First-principles data

formula & space group & theory & D_calc [g/cm3] & E_compound − E_competing phases [meV per atom] & cohesive energy per atom [eV/atom] & total density of states (TDOS) at E_F [per eV per atom] \\
\hline
intermetallic Li2NiIn & F-43m, no. 216 & DFT-r2SCAN & 5.32 & 65 & 2.75 & 0.45 \\